the reaction Co(tmeda)Cl2* → Co(tmeda)Cl* + Cl* on Si-terminated CoSi2(111) precovered with 2.7 N(CH3)2 per nm², 1.49 nm² cell, tmeda: tetramethylethylenediamine; harmonic transition-state theory on optB88-vdW//rev-vdW-DF2 (remark: the same calculation in rev-vdW-DF2 missed its lab check on clean surfaces' barriers; a bond is so stretched that an adsorbate may be little more than its pieces; includes a transfer of charge that depends on the cell, and is probably overstated; only an estimate, as no saddle converged; may be too fast, as any rise to the separated fragments isn't counted); log10 k_fwd (s⁻¹) at 200 °C: 11.1; log10 k_fwd (s⁻¹) at 300 °C: 11.2; log10 k_fwd (s⁻¹) at 400 °C: 11.3